We ran PET-OMat-S (machine-learned potential) on Bi3Eu in P4/mmm (-1.5% isotropic strain within the (001) plane) and found that its ΔE vs. the undeformed cell is 3.028 meV atom⁻¹ and its mean in-plane stress σ_∥ (positive = tensile) is -1.102 GPa.
We ran PET-OMat-S+D3(BJ) (machine-learned potential) on Zn2As2O7 in C2/m (+1% biaxial strain in the (100) plane) and found that its ΔE vs. the undeformed cell is 1.419 meV atom⁻¹ and its mean in-plane stress σ_∥ (positive = tensile) is 1.815 GPa.
We ran GGA-PBEsol on Sr2ScTaO6 in C2/c (+1.5% biaxial strain in the (001) plane) and found that its ΔE vs. the undeformed cell is 5.261 meV atom⁻¹ and its mean in-plane stress σ_∥ (positive = tensile) is 4.555 GPa.
We ran MACE-MPA-0 (machine-learned potential) on Cu2S in Pn-3m (-1.5% biaxial strain in the (001) plane) and found that its ΔE vs. the undeformed cell is 0.217 meV atom⁻¹ and its mean in-plane stress σ_∥ (positive = tensile) is -0.100 GPa.
We ran GGA-PBEsol on ZrSiC2 in P6_3mc (-3% biaxial strain in (10-10), no Poisson relaxation) and found that its ΔE vs. the undeformed cell is 30.62 meV atom⁻¹ and its mean in-plane stress σ_∥ (positive = tensile) is -12.99 GPa.
When BN in P-6m2 (-1.6% biaxial strain in the (0001) plane) is calculated with rev-vdW-DF2, the ΔE vs. the undeformed cell is 16.32 meV atom⁻¹ and the mean in-plane stress σ_∥ (positive = tensile) is -18.87 GPa.
We ran MACE-MPA-0 (machine-learned potential) on Al2NiNb in I-4m2 (under +1.5% shear between [110] and [001]) and found that its ΔE vs. the undeformed cell is 0.500 meV atom⁻¹ and its stress in shear is 0.720 GPa.
We ran GGA-PBEsol on ordered BaZr0.5Ti0.5O3 in Fm-3m (+1.5% isotropic strain within the (001) plane) and found that its ΔE vs. the undeformed cell is 6.147 meV atom⁻¹ and its mean in-plane stress σ_∥ (positive = tensile) is 4.964 GPa.
We ran PET-MAD-S 1.6 (machine-learned potential) on ordered Ba0.5Sr0.5O in R-3m (under +0.75% shear between [0001] and [11-20]) and found that its ΔE vs. the undeformed cell is 0.194 meV atom⁻¹ and its stress in shear is 0.409 GPa.
When NiTiZr2Si4 in Pm (-4.5% isotropic strain within the (100) plane) is calculated with MACE-MPA-0 (machine-learned potential), the ΔE vs. the undeformed cell is 48.33 meV atom⁻¹ and the mean in-plane stress σ_∥ (positive = tensile) is -12.14 GPa.
We ran GGA-PBEsol on PbZrO3 in Cmcm (+2.4% uniaxial strain along [100]) and found that its ΔE vs. the undeformed cell is 5.442 meV atom⁻¹ and its stress along the uniaxial loading direction (positive for tension) is 5.272 GPa.
When Mg7SiN6 in Ibam (+1.6% biaxial strain in the (001) plane) is calculated with GGA-PBE, the ΔE vs. the undeformed cell is 4.331 meV atom⁻¹ and the mean in-plane stress σ_∥ (positive = tensile) is 3.783 GPa.